Calculated properties

In5GaAl2As8 [Pm]
functional: DFT-r2SCAN
unit-cell parameter a: 6.883 Å
length of lattice vector b: 4.188 Å
lattice constant c: 14.56 Å